Calculated properties

crystal; space group; system; functional; DOS within ~0.2 eV of EF [states/eV per atom]
MnP-type WP; Pnma; (100) facet, 5.7 Å film; PBEsol; 0.534